Simulation summary

Within DFT (r2SCAN), Cs1 Cu2 Sc3 Te6 in C2/m is found to have a net magnetic moment of 0.0 μB per atom.

Within DFT (r2SCAN), Ir17 Mo2 U1 in R3̄m is found to have a net magnetic moment of 0.0 μB per atom.